Computed values

## ZrTi2Si6 in Cmcm, compare: mixture
RPBE against the same mixture results
RPBE energy relative to the mixture of competing phases: 12 meV per atom

## CuNiO(PO4) in C2/m, compare: mixture
RPBE against the same mixture results
RPBE energy relative to the mixture of competing phases: 28 meV per atom

## Mg3TeSe2 in R3m, compare: mixture
RPBE against the same mixture results
RPBE energy relative to the mixture of competing phases: -14 meV per atom

## double perovskite barium lutetium tantalate, compare: mixture
RPBE against the same mixture results
RPBE energy relative to the mixture of competing phases: -36 meV per atom

## MgBe3SiC3 in P21/m, compare: mixture
RPBE against the same mixture results
RPBE energy relative to the mixture of competing phases: 85 meV per atom

## CeOs3B2 in P6/mmm, compare: mixture
RPBE against the same mixture results
RPBE energy relative to the mixture of competing phases: 41 meV per atom

## γ-lithium metaborate, compare: mixture
RPBE against the same mixture results
RPBE energy relative to the mixture of competing phases: 41 meV per atom

## Y3Fe2Al3O12 garnet, compare: mixture
RPBE against the same mixture results
RPBE energy relative to the mixture of competing phases: 39 meV per atom

## Ta2CN in R-3m, compare: mixture
RPBE against the same mixture results
RPBE energy relative to the mixture of competing phases: 109 meV per atom

## titanium diphosphide in Pnma, compare: mixture
RPBE against the same mixture results
RPBE energy relative to the mixture of competing phases: -4 meV per atom

## PdCuSn in P63/mmc, compare: mixture
RPBE against the same mixture results
RPBE energy relative to the mixture of competing phases: 135 meV per atom

## MAX-phase Ti2GaC, compare: mixture
RPBE against the same mixture results
RPBE energy relative to the mixture of competing phases: -43 meV per atom

## Cs2Hf4O9 in C2/m, compare: mixture
RPBE against the same mixture results
RPBE energy relative to the mixture of competing phases: 39 meV per atom

## K4TeI2 in P4122, compare: mixture
RPBE against the same mixture results
RPBE energy relative to the mixture of competing phases: 44 meV per atom

## LaNiSb in P63/mmc, compare: mixture
RPBE against the same mixture results
RPBE energy relative to the mixture of competing phases: -14 meV per atom

## RbBiTi2O6 in R3m, compare: mixture
RPBE against the same mixture results
RPBE energy relative to the mixture of competing phases: 98 meV per atom

## Tl2PtI6 in P4/mnc, compare: mixture
RPBE against the same mixture results
RPBE energy relative to the mixture of competing phases: -3 meV per atom

## CaNb2N2 in R-3m, compare: mixture
RPBE against the same mixture results
RPBE energy relative to the mixture of competing phases: 83 meV per atom

## half-Heusler YNiBi, compare: mixture
RPBE against the same mixture results
RPBE energy relative to the mixture of competing phases: -65 meV per atom

## ordered K0.2Li0.8Br in P21, compare: mixture
RPBE against the same mixture results
RPBE energy relative to the mixture of competing phases: -37 meV per atom

## V4C2N in C2, compare: mixture
RPBE against the same mixture results
RPBE energy relative to the mixture of competing phases: 26 meV per atom

## pyrophyllite dehydroxylate (Al2Si4O11), compare: mixture
RPBE against the same mixture results
RPBE energy relative to the mixture of competing phases: -8 meV per atom

## copper(III) fluoride in R-3c, compare: mixture
RPBE against the same mixture results
RPBE energy relative to the mixture of competing phases: -61 meV per atom

## Ca2SiB7 in Pmc21, compare: mixture
RPBE against the same mixture results
RPBE energy relative to the mixture of competing phases: 38 meV per atom

## ordered PtSn0.5Si0.5 in Pmmn, compare: mixture
RPBE against the same mixture results
RPBE energy relative to the mixture of competing phases: 24 meV per atom

## Y2SbAs in R-3m, compare: mixture
RPBE against the same mixture results
RPBE energy relative to the mixture of competing phases: 18 meV per atom

## LiPd2Si in Fm-3m, compare: mixture
RPBE against the same mixture results
RPBE energy relative to the mixture of competing phases: -28 meV per atom

## LiCu3O4 in Pm-3n, compare: mixture
RPBE against the same mixture results
RPBE energy relative to the mixture of competing phases: 35 meV per atom

## Ti3Pt3ZnSb2 in P3m1, compare: mixture
RPBE against the same mixture results
RPBE energy relative to the mixture of competing phases: 33 meV per atom

## La2Be2TiO7 in P-421m, compare: mixture
RPBE against the same mixture results
RPBE energy relative to the mixture of competing phases: 23 meV per atom

## Rb2HfZr3O9 in R3m, compare: mixture
RPBE against the same mixture results
RPBE energy relative to the mixture of competing phases: 14 meV per atom